DFT results

| Formula | Symmetry | System | Theory | Remark | Result | experiment |
|---|---|---|---|---|---|---|
| Ta5C3Sb | #164 | - | r2SCAN+rVV10 | - | magnetization M 0.00 μB per atom | - |
| AgNaTe | #216 | - | r2SCAN+rVV10 | - | magnetization M 0.00 μB per atom | - |
| alpha-HfNI | - | - | r2SCAN+rVV10 | - | G 31 GPa; Young's modulus E 75 GPa | - |
| BeMnNb | #62 | - | PBEsol+DMFT at 600 K with a fixed double counting, paramagnetic | - | band gap of the paramagnetic state from DMFT 0.0 eV; DMFT mass renormalization 1.9; γ_DMFT per f.u. 11.5 mJ/(mol K²); maximum root-mean-square z component of the instantaneous local moment in DMFT 2.33 μB; maximum persistent local moment μ_loc (one Cartesian component, paramagnetic DMFT) 1.1 μB | - |
| IrAgRb2Br6 | #166 | - | r2SCAN+rVV10 | - | average volume per atom 30.0 Å^3/atom | - |
| WK2O4 | #12 | - | DFT-r2SCAN | - | formation energy -2.38 eV atom⁻¹ | formation enthalpy -1581 kJ/mol |
| CaLiSb | #186 | - | DFT-r2SCAN | - | magnetization M 0.00 μB per atom | - |
| RhNiF6 | #148 | - | r2SCAN+U | - | calculated minimum direct energy gap 0.47 eV | - |
| ZnBe2N2 | I-4m2 | - | DFT-HSE06 | - | average volume per atom 9.2 Å^3/atom | - |
| Ni2Ta5Ge | #69 | no spin | DFT-r2SCAN | - | formation energy -0.25 eV atom⁻¹ | - |
| AgYTe2 | #164 | - | r2SCAN+rVV10 | - | D_calc 6.62 g/cm3; E_hull (compound itself excluded from the hull) 6 meV per atom; E_coh 4.21 eV atom⁻¹ | AgYTe2 (trigonal, CuScS2 type, P3m1): density 6.6 g/cm³ (X-ray) |
| PtRb2Se2 | #71 | - | DFT-r2SCAN | - | optical dielectric constant calculated with r2SCAN 5.42 | - |
| Sc2YLi3Si3 | #38 | - | DFT-PBE | - | magnetization M 0.00 μB per atom | - |
| Al5Ga4Ca3 | #123 | - | DFT-r2SCAN | - | incompressibility 54 GPa | - |
| CrFeF7 | #74 | - | r2SCAN+U | - | average volume per atom 13.8 Å^3/atom | - |
| NbTiCs2Se6 | #8 | - | r2SCAN+rVV10 | - | average volume per atom 29.7 Å^3/atom | - |
| LuYO3 | R3c | - | DFT-r2SCAN | - | magnetization M 0.00 μB per atom | - |
| TiNi2Si | #225 | - | DFT-PBE | - | D_calc 6.59 g/cm3; E_hull (compound itself excluded from the hull) 108 meV per atom; E_coh 5.46 eV atom⁻¹; electronic DOS g(EF) 0.59 per eV per atom | - |
| Co2UB2 | #139 | - | DFT-r2SCAN | - | average volume per atom 11.5 Å^3/atom | - |
| CoPO4·H2O | #15 | - | r2SCAN+U | - | average volume per atom 9.5 Å^3/atom | - |
| Cs2AgCuO4 | Amm2 | - | r2SCAN+rVV10 | - | D_calc 4.63 g/cm3; E_hull (compound itself excluded from the hull) 10 meV per atom; E_coh 3.50 eV atom⁻¹ | - |
| Ti2W3SiC4 | P63/mmc | no spin | DFT-PBE | - | formation energy -0.36 eV atom⁻¹ | - |
| Re2CeO7 | #63 | - | r2SCAN+U | the magnetic order is undecided | maximum local moment m_max 0.96 μB; saturation magnetic polarisation Js 0.20 T; abs(P(EF)) 20 %; energy gain of the FM state over the most stable alternative spin configuration -7 meV per magnetic atom | - |
| PtLi8O6 | #148 | - | r2SCAN+rVV10 | - | magnetization M 0.00 μB per atom | - |
| AgCuCl4 | P21/c | - | DFT-HSE06 | - | calculated band gap 0.25 eV | - |
| Fe2O2F | #15 | - | r2SCAN+rVV10 | - | formation energy -1.86 eV atom⁻¹ | - |
| PdCuK2Cl6 | #11 | - | r2SCAN+rVV10 | - | energy gain of the FM state over the most stable alternative spin configuration -7 meV per magnetic atom | - |
| ScTl5O4 | #13 | - | r2SCAN+rVV10 | - | incompressibility 22 GPa | - |
| ErNaS2 | #166 | - | DFT-HSE06 | 4f levels left out | calculated band gap 3.16 eV | - |
| Hf5Gd2B10C3 | #65 | - | DFT-r2SCAN | - | formation energy -0.80 eV atom⁻¹ | - |
| NbScO4 | #12 | - | DFT-r2SCAN | - | average volume per atom 13.7 Å^3/atom | - |
| Al4IrCe | #63 | - | DFT-r2SCAN | - | formation energy -0.72 eV atom⁻¹ | - |